Compound, Symmetry, Functional, Result
Tl2PdI2Cl2, Pmm2, r²SCAN+rVV10 shifted to the HSE06 gap, "refractive index n_a at 589 nm 2.15; refractive index along the b axis at 589 nm 2.61; n (E ∥ c, λ = 589 nm) 2.43"
AlPd5I2, I4/mmm, r²SCAN+rVV10, NN Pd–Al separation 2.67 Å; first-neighbor distance r(Pd–Pd) 2.67 Å; NN Pd–I separation 2.75 Å
BaPt2Ga4, Immm, DFT-r2SCAN, interband contribution to ε_2 at 0.5 eV 67; interband contribution to ε_2 at 0.75 eV 45; interband contribution to ε_2 at 1 eV 27; interband contribution to ε_2 at 1.25 eV 25; interband contribution to ε_2 at 1.5 eV 21; interband contribution to ε_2 at 2 eV 13
Al2Zn3Zr3, Cmcm, DFT-r2SCAN, unscreened Drude ħω_p 2.40 eV; smallest principal Drude plasma energy ħω_p 2.11 eV; lowest volume plasmon energy E_p 15.23 eV; plasmonic FOM (−Re ε/Im ε) at 633 nm 0.13; fraction of incident sunlight absorbed by an opaque specimen 45 %; daylight transmission at 10 nm thickness 31 %
C15 Ni2Ce, -, DFT-r2SCAN, ω_p 2.92 eV; root-mean-square Fermi velocity 1.86 ×10⁵ m/s; electrical resistivity times electron MFP 11.4 ×10⁻¹⁶ Ω m²
Yb2Se3, Fddd, r²SCAN+rVV10, real dielectric function ε_1(633 nm) 3.1; ε_2 at 633 nm 1.6
Sn2CuSc6, P-62m, DFT-r2SCAN, μ_0M 0.25 T; DOS spin polarization at E_F 55 %
Pd8In2As, Immm, DFT-r2SCAN, absolute value of the nuclear quadrupole coupling constant of arsenic 87.6 MHz; max. NQR freq. (As) 45.7 MHz